harmonic transition-state theory on r²SCAN+rVV10//rev-vdW-DF2 predicts that loss of N(CH3)2 from adsorbed Al(N(CH3)2)Br, giving AlBr* + N(CH3)2* on Al-terminated D023-ZrAl3(110) (remark: the same calculation in rev-vdW-DF2 missed its lab check on barriers) has a log₁₀ of the forward rate constant k_f (s⁻¹) at 200 °C of 3.2, a log₁₀ of the forward rate constant k_f (s⁻¹) at 300 °C of 5.0, a log₁₀ of the forward rate constant k_f (s⁻¹) at 400 °C of 6.3 and a base-10 logarithm of the per-site reverse rate constant in s⁻¹ at 300 °C and unit coverages of 5.7.
harmonic transition-state theory on RPBE//rev-vdW-DF2 predicts that the reaction Hf(N(CH3)2)4* → Hf(N(CH3)2)3* + N(CH3)2* on Si-terminated HfSi(210) (axes b < c < a) (remark: the reactant is unbound in this method, so this means little) has a log₁₀ of the forward rate constant k_f (s⁻¹) at 200 °C of 10.5, a log₁₀ of the forward rate constant k_f (s⁻¹) at 300 °C of 11.0 and a log₁₀ of the forward rate constant k_f (s⁻¹) at 400 °C of 11.3.
harmonic transition-state theory on RPBE//rev-vdW-DF2 gives the reaction IrO(Cp)* → IrO* + (Cp)* on Ir(100) (remark: an adsorbate's ring lies on the surface, and has nearly left its metal) a log₁₀ of the forward rate constant k_f (s⁻¹) at 200 °C of 10.1, a log₁₀ of the forward rate constant k_f (s⁻¹) at 300 °C of 10.6 and a log₁₀ of the forward rate constant k_f (s⁻¹) at 400 °C of 11.0.
harmonic transition-state theory on rev-vdW-DF2 predicts that the reaction Rh(cod)(Cp)* → Rh(Cp)* + cod* on Rh(211) precovered with 7.9 O per nm² (1.78 nm² cell, cod: 1,5-cyclooctadiene) (remark: this method missed its lab check on clean surfaces' barriers; the surface itself rearranges; the layer rearranges into a higher form than its reference, and a lower one may exist; an adsorbate's ring lies on the surface, and has nearly left its metal; DFT didn't follow the whole path; may be too fast, as any rise to the separated fragments isn't counted) has a log₁₀ of the forward rate constant k_f (s⁻¹) at 200 °C of 3.8, a log₁₀ of the forward rate constant k_f (s⁻¹) at 300 °C of 6.0 and a log₁₀ of the forward rate constant k_f (s⁻¹) at 400 °C of 7.5.
harmonic transition-state theory on r²SCAN+rVV10//rev-vdW-DF2 gives the reaction MoH2(EtCp)2* → MoH2(cyclo[C(CHCH3)CHCHCHCH])(EtCp)* + H* on Mo(110) precovered with 1.7 (EtCp) per nm² (1.75 nm² cell) (remark: the same calculation in rev-vdW-DF2 missed its lab check on clean surfaces' barriers; an adsorbate's ring lies on the surface, and has nearly left its metal; may be too fast, as any rise to the separated fragments isn't counted) a log₁₀ of the forward rate constant k_f (s⁻¹) at 200 °C of 6.1, a log₁₀ of the forward rate constant k_f (s⁻¹) at 300 °C of 7.3 and a log₁₀ of the forward rate constant k_f (s⁻¹) at 400 °C of 8.1.
harmonic transition-state theory on optB88-vdW//rev-vdW-DF2 gives SiCl3N(CH3)2(ads) → SiCl2N(CH3)2(ads) + Cl(ads) on NiSi(010) (Ni/Si termination, b < a < c) (remark: the same calculation in rev-vdW-DF2 missed its lab check on barriers) a log₁₀ of the forward rate constant k_f (s⁻¹) at 200 °C of 8.0, a log₁₀ of the forward rate constant k_f (s⁻¹) at 300 °C of 8.6, a log₁₀ of the forward rate constant k_f (s⁻¹) at 400 °C of 8.9, a base-10 logarithm of the per-site reverse rate constant in s⁻¹ at 300 °C and unit coverages of -1.7 and a log₁₀ of the surface reaction probability per collision from the gas phase at 300 °C of -2.2.
harmonic transition-state theory on r²SCAN+rVV10//rev-vdW-DF2 predicts that the reaction Ni(CH2CHCH2)(Cp)* → Ni(CH2CHCH2)* + (Cp)* on Ni-terminated δ-Ni2Si(100) (axes b < a < c) precovered with 13.4 Si per nm² (1.05 nm² cell) (remark: the same calculation in rev-vdW-DF2 missed its lab check on clean surfaces' barriers; the surface itself rearranges; DFT didn't follow the whole path; may be too fast, as any rise to the separated fragments isn't counted) has a log₁₀ of the forward rate constant k_f (s⁻¹) at 200 °C of 7.5, a log₁₀ of the forward rate constant k_f (s⁻¹) at 300 °C of 8.4 and a log₁₀ of the forward rate constant k_f (s⁻¹) at 400 °C of 9.1.
harmonic transition-state theory on optB88-vdW//rev-vdW-DF2 gives the reaction Al(dmap)I* → Al(dmap)* + I* on Al/Cu-terminated η2-CuAl(001) (axes b < c < a) (dmap: 1-dimethylamino-2-propoxide) (remark: the same calculation in rev-vdW-DF2 missed its lab check on barriers; the saddle has no imaginary mode on a rigid slab) a log₁₀ of the forward rate constant k_f (s⁻¹) at 200 °C of 9.0, a log₁₀ of the forward rate constant k_f (s⁻¹) at 300 °C of 9.6 and a log₁₀ of the forward rate constant k_f (s⁻¹) at 400 °C of 10.0.
harmonic transition-state theory on rev-vdW-DF2 gives the reaction CH3CH(CH3)O* → CH3CH(CH2)O* + H* on Si/Ti-terminated Ti5Si3(0001) (remark: this method missed its lab check on barriers; the program warned about an electronic state; further bonds break past the saddle) a log₁₀ of the forward rate constant k_f (s⁻¹) at 200 °C of 3.1, a log₁₀ of the forward rate constant k_f (s⁻¹) at 300 °C of 4.7, a log₁₀ of the forward rate constant k_f (s⁻¹) at 400 °C of 5.8 and a base-10 logarithm of the per-site reverse rate constant in s⁻¹ at 300 °C and unit coverages of -0.9.
harmonic transition-state theory on rev-vdW-DF2 predicts that CHCHCHCHCCH* → CHCCHCHCCH* + H* on W(110) (remark: this method missed its lab check on barriers) has a log₁₀ of the forward rate constant k_f (s⁻¹) at 200 °C of 8.9, a log₁₀ of the forward rate constant k_f (s⁻¹) at 300 °C of 9.7, a log₁₀ of the forward rate constant k_f (s⁻¹) at 400 °C of 10.2 and a base-10 logarithm of the per-site reverse rate constant in s⁻¹ at 300 °C and unit coverages of -0.8.
harmonic transition-state theory on rev-vdW-DF2 gives the reaction Al(CH3CH(CH2)CH3)3* → Al(CH3CH(CH2)CH3)2* + CH3CH(CH2)CH3* on Al-terminated θ-CuAl2(001) (remark: this method missed its lab check on barriers; no saddle, as the path falls straight to the products) a log₁₀ of the forward rate constant k_f (s⁻¹) at 200 °C of 9.6, a log₁₀ of the forward rate constant k_f (s⁻¹) at 300 °C of 10.0, a log₁₀ of the forward rate constant k_f (s⁻¹) at 400 °C of 10.3 and a base-10 logarithm of the per-site reverse rate constant in s⁻¹ at 300 °C and unit coverages of 6.9.
harmonic transition-state theory on rev-vdW-DF2 gives the reaction Al(CH3CH(CH2)CH3)3* → Al(CH3CH(CH2)CH3)2* + CH3CH(CH2)CH3* on Al/Sc-terminated Al3Sc(111) precovered with 2.5 CH3CH(CH2)CH3 per nm² (2.03 nm² cell) (remark: this method missed its lab check on clean surfaces' barriers; may be too fast, as any rise to the separated fragments isn't counted) a log₁₀ of the forward rate constant k_f (s⁻¹) at 200 °C of 7.7, a log₁₀ of the forward rate constant k_f (s⁻¹) at 300 °C of 8.4 and a log₁₀ of the forward rate constant k_f (s⁻¹) at 400 °C of 8.8.
harmonic transition-state theory on optB88-vdW//rev-vdW-DF2 gives the reaction Ti(CH3)2Cp2* → Ti(CH2)(CH3)Cp2* + H* on Si-terminated C54-TiSi2(111) precovered with 2.8 (Cp) per nm² (1.82 nm² cell) (remark: the same calculation in rev-vdW-DF2 missed its lab check on clean surfaces' barriers; the layer rearranges into a higher form than its reference, and a lower one may exist; may be too fast, as any rise to the separated fragments isn't counted) a log₁₀ of the forward rate constant k_f (s⁻¹) at 200 °C of 1.0, a log₁₀ of the forward rate constant k_f (s⁻¹) at 300 °C of 2.8 and a log₁₀ of the forward rate constant k_f (s⁻¹) at 400 °C of 4.1.
harmonic transition-state theory on r²SCAN+rVV10//rev-vdW-DF2 gives CHCHC* → C2H2* + C* on Al-terminated NiAl(100) (remark: the same calculation in rev-vdW-DF2 missed its lab check on barriers) a log₁₀ of the forward rate constant k_f (s⁻¹) at 200 °C of 2.7, a log₁₀ of the forward rate constant k_f (s⁻¹) at 300 °C of 4.5, a log₁₀ of the forward rate constant k_f (s⁻¹) at 400 °C of 5.7 and a base-10 logarithm of the per-site reverse rate constant in s⁻¹ at 300 °C and unit coverages of -3.4.
harmonic transition-state theory on RPBE//rev-vdW-DF2 predicts that the reaction AlH3(N(CH3)3)* → AlH3* + N(CH3)3* on Al-terminated γ-TiAl(110) precovered with 3.7 N(CH3)2 per nm² (1.37 nm² cell) (remark: the layer rearranges into a higher form than its reference, and a lower one may exist; an adsorbed state may be short-lived; the barrier may be far too high, as the path may not begin at the reactant's lowest pose; the barrier may be far too high, as the top wasn't joined to the reactant; no saddle, as the path falls straight to the products; may be too fast, as any rise to the separated fragments isn't counted; the reactant is unbound in this method, so this means little) has a log₁₀ of the forward rate constant k_f (s⁻¹) at 200 °C of 9.8, a log₁₀ of the forward rate constant k_f (s⁻¹) at 300 °C of 10.3 and a log₁₀ of the forward rate constant k_f (s⁻¹) at 400 °C of 10.6.
harmonic transition-state theory on r²SCAN+rVV10//rev-vdW-DF2 predicts that dissociation of adsorbed cyclo[CH(SiH3)CHCHCHCH] into adsorbed cyclo[CH(SiH2)CHCHCHCH] and adsorbed H on the Mo/Si-terminated tetragonal MoSi2(110) slab (remark: the same calculation in rev-vdW-DF2 missed its lab check on barriers; an earlier saddle may be higher) has a log₁₀ of the forward rate constant k_f (s⁻¹) at 200 °C of 11.1, a log₁₀ of the forward rate constant k_f (s⁻¹) at 300 °C of 11.7, a log₁₀ of the forward rate constant k_f (s⁻¹) at 400 °C of 12.0, a base-10 logarithm of the per-site reverse rate constant in s⁻¹ at 300 °C and unit coverages of 10.5 and a log₁₀ of the surface reaction probability per collision from the gas phase at 300 °C of 0.0.
harmonic transition-state theory on optB88-vdW//rev-vdW-DF2 gives the reaction Hf(NH2)(Cp)* + H* → Hf(NH2)* + CpH* on Hf/N-terminated HfN(100) (remark: the same calculation in rev-vdW-DF2 missed its lab check on barriers; close to its periodic image, so may depend on the cell's size; a lower minimum lies just before the saddle; only an estimate, as no saddle converged) a log10 of the site-normalized forward rate constant in s⁻¹ at unit coverages, 200 °C of -9.9, a log10 of the site-normalized forward rate constant in s⁻¹ at unit coverages, 300 °C of -6.0 and a log10 of the site-normalized forward rate constant in s⁻¹ at unit coverages, 400 °C of -3.3.
harmonic transition-state theory on rev-vdW-DF2 predicts that the surface dissociation step CHCHCHCHCH* + * → CHCHCHCHC* + H* on Al/Ru-terminated RuAl(110) (remark: this method missed its lab check on barriers) has a log₁₀ of the forward rate constant k_f (s⁻¹) at 200 °C of 13.0, a log₁₀ of the forward rate constant k_f (s⁻¹) at 300 °C of 13.1, a log₁₀ of the forward rate constant k_f (s⁻¹) at 400 °C of 13.1 and a base-10 logarithm of the per-site reverse rate constant in s⁻¹ at 300 °C and unit coverages of 6.7.
harmonic transition-state theory on rev-vdW-DF2 predicts that the reaction RuO(dmbd)* → Ru(dmbd)* + O* on Ru(10-11) (dmbd: 2,3-dimethylbutadiene) (remark: this method missed its lab check on barriers) has a log₁₀ of the forward rate constant k_f (s⁻¹) at 200 °C of 12.4, a log₁₀ of the forward rate constant k_f (s⁻¹) at 300 °C of 12.5, a log₁₀ of the forward rate constant k_f (s⁻¹) at 400 °C of 12.5 and a base-10 logarithm of the per-site reverse rate constant in s⁻¹ at 300 °C and unit coverages of 10.5.
harmonic transition-state theory on r²SCAN+rVV10//rev-vdW-DF2 gives the surface reaction Al(CH3)2(ads) + CoCl2(ads) → Al(CH3)2Cl(ads) + CoCl(ads) on Co(0001) (remark: the same calculation in rev-vdW-DF2 missed its lab check on barriers; the path may rise further; only an estimate, as no saddle converged; a reactant or product has no intact minimum; further bonds break past the saddle) a log10 of the site-normalized forward rate constant in s⁻¹ at unit coverages, 200 °C of 9.1, a log10 of the site-normalized forward rate constant in s⁻¹ at unit coverages, 300 °C of 9.7 and a log10 of the site-normalized forward rate constant in s⁻¹ at unit coverages, 400 °C of 10.1.
harmonic transition-state theory on RPBE//rev-vdW-DF2 gives Pt(acac)2 + O → Pt(acac) + CH3C(O)2CHC(CH3)O, all adsorbed on Pt(111) (acac: acetylacetonate) (remark: the saddle is only one stage's, and another may be higher; DFT didn't follow the whole path) a log10 of the site-normalized forward rate constant in s⁻¹ at unit coverages, 200 °C of -7.7, a log10 of the site-normalized forward rate constant in s⁻¹ at unit coverages, 300 °C of -4.3, a log10 of the site-normalized forward rate constant in s⁻¹ at unit coverages, 400 °C of -2.0 and a base-10 logarithm of the per-site reverse rate constant in s⁻¹ at 300 °C and unit coverages of -7.9.
harmonic transition-state theory on rev-vdW-DF2 predicts that the reaction SiH3CH3* → SiH2CH3* + H* on Si-terminated PtSi(011) (axes b < a < c) precovered with 17.7 Pt per nm² (1.58 nm² cell) (remark: this method missed its lab check on clean surfaces' barriers; an adsorbed state may be short-lived; it may split as it lands; no saddle was found on the path) has a log₁₀ of the forward rate constant k_f (s⁻¹) at 200 °C of 13.0, a log₁₀ of the forward rate constant k_f (s⁻¹) at 300 °C of 13.1 and a log₁₀ of the forward rate constant k_f (s⁻¹) at 400 °C of 13.1.
harmonic transition-state theory on r²SCAN+rVV10//rev-vdW-DF2 predicts that MoO2Cl2* dissociation to MoOCl2* + O* over Si-precovered, Si-terminated Mo3Si(110) (8.9 adatoms/nm²) (1.35 nm² cell) (remark: the same calculation in rev-vdW-DF2 missed its lab check on clean surfaces' barriers; an adsorbed state may be short-lived; may be too fast, as any rise to the separated fragments isn't counted) has a log₁₀ of the forward rate constant k_f (s⁻¹) at 200 °C of 7.0, a log₁₀ of the forward rate constant k_f (s⁻¹) at 300 °C of 8.0 and a log₁₀ of the forward rate constant k_f (s⁻¹) at 400 °C of 8.7.
harmonic transition-state theory on r²SCAN+rVV10//rev-vdW-DF2 gives the reaction iPr-amd* → CH3CH(CH3)NC(CH2)NCH(CH3)CH3* + H* on Co/Si-terminated CoSi2(110) (iPr-amd: N,N'-diisopropylacetamidinate) (remark: the same calculation in rev-vdW-DF2 missed its lab check on barriers) a log₁₀ of the forward rate constant k_f (s⁻¹) at 200 °C of 4.2, a log₁₀ of the forward rate constant k_f (s⁻¹) at 300 °C of 5.6, a log₁₀ of the forward rate constant k_f (s⁻¹) at 400 °C of 6.7 and a base-10 logarithm of the per-site reverse rate constant in s⁻¹ at 300 °C and unit coverages of 6.4.